Ga₂MnSe₂S₂ in P1, no. 1; r²SCAN; Pugh ratio (K/G) 1.83; longitudinal sound velocity 4.14 km s⁻¹; shear sound velocity 2.32 km s⁻¹; average speed of sound 2.59 km s⁻¹; characteristic Debye temperature Θ 269 K; theoretical minimum κL 0.60 W/(m K)
ZrCu₂Bi₂O₄S₂ in I4/mmm, no. 139; r²SCAN; number of electrons in occupied 6s states per Bi atom 1.8; Bi 6s-band center vs. VBM (occupied states) -10.11 eV; number of electrons in occupied 6p states per Bi atom 1.4; Bi 6p-band center vs. VBM (occupied states) -5.44 eV; number of electrons in occupied 3d states per Cu atom 9.8; Cu 3d-band center vs. VBM (occupied states) -2.15 eV